First-principles data

crystal  symmetry  case  theory  remark  result
Cd4IrAuIn2  P-6m2  -  DFT-PBEsol  -  formation energy -0.09 eV per atom
orthorhombic C$_{13}$H$_{16}$Ru  P2$_{1}$2$_{1}$2$_{1}$  at 8 GPa  HISS  -  mean electron effective mass 3.52 electron masses
tetragonal Hg$_{2}$Zn$_{5}$O$_{7}$  I$\bar{4}$m2  -  DFT-HSE06  -  formation energy -1.11 eV per atom
tetragonal SiS2  I-42d  +2.4% shear strain between [110] and [001]  LMBJ  -  computed band gap 4.23 eV
MgMnAu4Zn2  P4/mmm  -  DFT-PBEsol  -  formation energy -0.27 eV per atom
monoclinic K$_{2}$PdHg$_{2}$Cl$_{8}$  C2/m  +1.5% biaxial strain in the (100) plane  CHGNet 0.3.0+D3(BJ) (machine-learned potential)  doubtful: it relaxed to a cell whose proportions differ from the given one's by over 8%  volume 26.6 Å³ per atom
tetragonal Ba$_{2}$Pt$_{2}$Pd$_{2}$Sb$_{3}$  I$\bar{4}$m2  -  PET-OMat-S (machine-learned potential)  -  volume 26.2 Å³ per atom
orthorhombic Zr$_{2}$NbSb  Ama2  -  DFT-r2SCAN  -  volume 20.8 Å³ per atom